Calculated properties

At the r²SCAN on HSE06 geometries level, a Ti–O defect pair (Ti<sub>Zr</sub>–O<sub>i</sub>) in monoclinic ZrO<sub>2</sub> (charge -1, spin 1/2, about C1 symmetry, nucleus: Zr with 8 O at 2.07 to 2.36 Å, 2.2 Å from the atom with the most spin) (remark: this charge is never the stable one; the isotropic part lacks core polarization; in a test radical the isotropic part was over 25% off the all-electron value) shows an axial ⁹¹Zr hyperfine coupling b (A∥ = a + 2b) of 0.52 MHz.